DFT results

lithium hydroxide (LiOH) (P4/nmm, #129) by PBE+D3(BJ) => ε(0) 7
tungsten dinitride (WN<sub>2</sub>) (P-6m2, #187) by DFT (PBEsol) => ε(0) 14
titanium orthosilicate (TiSiO<sub>4</sub>) (Cmmm, #65), (001) in-plane biaxial strain of +0.75% by DFT (PBEsol) (remark: doubtful) => ε(0) 214 [measured: Ti0.5Si0.5O2 (alloy): static permittivity = 23 (sol-gel film calcined at 600 C, 0.5 kHz to 13 MHz, approximate)]
zinc telluride (ZnTe) (F-43m, #216) by DFT (PBE) (remark: doubtful) => ε(0) 12 [measured: static permittivity = 10.1 (zincblende, single crystal)]